Simulation summary

At the PBEsol level, a slab model of the (001) surface of MgO (~10 Å thick, outermost Mg replaced by Cu) shows an electronic density of states near the Fermi level (within about 0.2 eV) of 0.491 states/eV per atom.
At the PBE level, ZrTiSi₂(100) surface [Pmn2₁, no. 31] (d_slab = 3.7 Å) shows an electronic density of states near the Fermi level (within about 0.2 eV) of 0.742 states/eV per atom.
According to PBE, TiMo₅ [P4/mmm, no. 123] has an electronic density of states near the Fermi level (within about 0.2 eV) of 0.552 states/eV per atom.
According to r2SCAN+rVV10, AgCuAl(100) surface [Imm2, no. 44] (d_slab = 4.5 Å) (remark: doubtful) has an electronic density of states near the Fermi level (within about 0.2 eV) of 0.379 states/eV per atom.
At the PBE+D3(BJ) level, a 2D sheet of CuSnO₂ [P4mm, no. 99] (1-layer-thick film) (remark: doubtful) shows an electronic density of states near the Fermi level (within about 0.2 eV) of 0.249 states/eV per atom.
At the PBEsol level, NiZnSn₂(11-20) surface [P-3m1, no. 164] (d_slab = 4.2 Å) shows an electronic density of states near the Fermi level (within about 0.2 eV) of 0.623 states/eV per atom.
At the PBE level, LiCu2P2 [I4/mmm] shows an electronic density of states near the Fermi level (within about 0.2 eV) of 0.201 states/eV per atom.
At the LDA level, CoCuAl(110) surface [F-43m, no. 216] (d_slab = 9.7 Å) shows an electronic density of states near the Fermi level (within about 0.2 eV) of 0.821 states/eV per atom, a spin polarization P close to the Fermi level of -32.12 % and a largest local magnetic moment (spin contribution) of 0.549 μB.
At the r2SCAN level, the (0001) surface of LiHg3 [P63/mmc] (9.6 Å film) (remark: doubtful) shows an electronic density of states near the Fermi level (within about 0.2 eV) of 0.380 states/eV per atom.
According to PBE, a slab model of the (001) surface of CuAuSn (with a thickness of about 13 Å) has an electronic density of states near the Fermi level (within about 0.2 eV) of 0.401 states/eV per atom.
According to RPBE+U, a slab model of the (010) surface of TiSnO₄ (t_film ≈ 10 Å, surface ∥ parent {110}_tet, S replacing the outermost O) has an electronic density of states near the Fermi level (within about 0.2 eV) of 0.116 states/eV per atom.
At the PBEsol level, the (111) surface of Pd [Fm-3m] (6.8 Å film) shows an electronic density of states near the Fermi level (within about 0.2 eV) of 2.543 states/eV per atom.